First-principles data

Formula	Symmetry	Functional	Remark	Hole mass (harmonic mean over directions) [m_e]
InGaAl2O6	R3m	r2SCAN+D3(BJ)	doubtful	1.745
Sr3BAsO3	P63/mmc	r2SCAN meta-GGA	doubtful	1.132